DFT results

Q: What does r2SCAN+rVV10 give for Sr6Se5S (C2/m)?
A: The hole mass (along b) is 0.83 m_e, the hole mass (at 4° from the normal to the bc plane) is 0.84 m_e and the hole mass (at 4° from c) is 0.85 m_e.

Q: What does r²SCAN give for TiTa (P4/mmm)?
A: The states at the Fermi level per eV per atom of its element (Ti 3d) is 1.41 and the states at the Fermi level per eV per atom of its element (Ta 5d) is 0.96.

Task: estimate the r²SCAN result for Mg4Ga3 (P63/m).
Answer: reflectance (450 nm) 87 %, reflectance (550 nm) 86 %, reflectance (633 nm) 86 % and reflectance (650 nm) 86 %

Task: estimate the r²SCAN result for Ba2SrCu2 (P4/mbm).
Answer: calculated band gap 0.0 eV

Q: What does HSE give for NaYSn2Br8 (P2/m)?
A: The calculated least direct gap is 3.39 eV, the calculated band gap with spin-orbit coupling is 3.28 eV and the calculated least direct gap with spin-orbit coupling is 3.29 eV.

Task: estimate the r²SCAN result for SrF4 (C2/m).
Answer: electron density of states mass 28 m_e, effective density of conduction states at 300 K 3.7e+21 per cm³, hole mass 2.0 m_e, hole density of states mass 8.9 m_e, effective density of valence states at 300 K 6.7e+20 per cm³ and distance to the next valence band 0.11 eV

Q: What does r²SCAN give for ScNiSb2 (P4/nmm)?
A: The field gradient Vzz (Sc) is -1.09 ×10²¹ V/m², the field gradient's asymmetry (Sc) is 0.00, the quadrupole coupling size (Sc) is 5.81 MHz, the highest NQR line (Sc) is 1.24 MHz, the field gradient Vzz (Ni) is 1.39 ×10²¹ V/m² and the field gradient's asymmetry (Ni) is 0.00.

Task: estimate the r2SCAN+U result for Y2CrVO8 (F222).
Answer: mean Bader charge (Y) 2.31 e, mean Bader charge (Cr) 2.11 e, mean Bader charge (V) 2.29 e and mean Bader charge (O) -1.13 e